r2SCAN+rVV10 gives ordered In₀.₅Ga₀.₅S (P-1, No. 2) a maximum eigenvalue of the hole effective-mass tensor of 1.79 mₑ, a vertical energy spacing from the valence band edge to the next band below of 1.30 eV, a closest approach in energy of the next band to the lowest conduction band in the vicinity of the CBM of 0.22 eV, a minimum energy spacing between the highest and second-highest valence bands near the band edge of 0.91 eV and an average in-plane mh* of 0.42 mₑ.
DFT-r2SCAN predicts that thallium(I) orthoborate (P6₃/m, No. 176) has a maximum eigenvalue of the hole effective-mass tensor of 1.39 mₑ, a vertical energy spacing from the valence band edge to the next band below of 1.21 eV, a closest approach in energy of the next band to the lowest conduction band in the vicinity of the CBM of 0.18 eV and a minimum energy spacing between the highest and second-highest valence bands near the band edge of 0.93 eV.
DFT-HSE06 gives CuMgBO₃ (P2₁/m, No. 11) a calculated energy gap of 2.6 eV.
DFT-r2SCAN predicts that BeP2N4 (R-3) has an optical permittivity ε_opt of 4.21, a minimum optical vibrational frequency of 200 cm^-1, a highest optical phonon frequency for q → 0 including the nonanalytic term of 1243 cm^-1 and a reciprocal effective permittivity for polarons (1/ε∞ − 1/ε0) of 0.116.
DFT (LDA) gives lead(II) titanate (P4mm, No. 99) a density of 8.35 g/cm3. Experiment gives PbTiO3 (P4mm) a density of 8.014 g/cm³ (perovskite, from unit-cell volume).
r2SCAN+rVV10 gives Pb₂Re(CN)₅ (Imm2, No. 44) a formation energy per atom of 0.3 eV atom⁻¹.
DFT-r2SCAN predicts that magnesium copper aluminum silicide (Mg₃CuAl₃Si₂) (P-62m, No. 189) has a volume of 17 Å^3/atom.
DFT-r2SCAN predicts that strontium scandium zirconium sulfide (SrSc₂ZrS₆) (P-31m, No. 162) has a total magnetic moment per atom of 0.0 μB per atom.
r2SCAN, with polar phonons by Feynman's polaron predicts that calcium zinc phosphide (Ca₂ZnP₂) (Pmmn, No. 59) has an effective mass of the large electron polaron of 0.353 mₑ.
HSE06+D3 gives HgH₂PO₄ (P2₁/c, No. 14) a formation energy per atom of -1.5 eV atom⁻¹.
DFT-HSE06 gives rubidium lead oxide (Rb₂Pb₂O₃) (I2₁3, No. 199) a calculated minimum direct energy gap of 2.57 eV.
r2SCAN+rVV10 gives K3RhH6F12 (R-3) a total magnetic moment per atom of 0.0 μB per atom.
G₀W₀@r2SCAN (with r2SCAN's spin-orbit coupling added) gives NaNbO2(OH)2 (Pc) a calculated lowest direct energy gap at the G0W0 level including spin–orbit interaction of 5.87 eV and a calculated ΔEg (direct minus fundamental, SOC-corrected G0W0) of 0.02 eV.
DFT-r2SCAN predicts that the Ca-Pt-In compound Ca₂PtIn (Fm-3m, No. 225) has a density of 6.76 g/cm3, a decomposition energy (negative if stable) of 175 meV atom⁻¹, a cohesive energy of the solid of 3.71 eV atom⁻¹ and an electronic DOS g(EF) of 0.52 per eV per atom.
r2SCAN, of the electrons alone, at long wavelengths predicts that Li2BiCuCl6 (R3) has a birefringence Δn of 0.139 and an index of refraction of 1.961.
DFT-r2SCAN gives Ti3Mo2Cd (P-3m1) a volume of 16 Å^3/atom.